Simulation summary

## reaction Rh(acac)(cod)* → Rh(CH3C(O)CHC(CH2)O)(cod)* + H* on Rh(111) precovered with 5.7 CO per nm², 1.57 nm² cell, acac: acetylacetonate, cod: 1,5-cyclooctadiene
rev-vdW-DF2 results
C-H bond length in the transition state (breaking bond): 1.44 Å
TS imaginary mode frequency with a frozen slab (absolute value): 765 1/cm
net adsorbate charge at the transition state from Bader analysis: 0.22 e
ZPE difference between transition state and initial state: -0.15 eV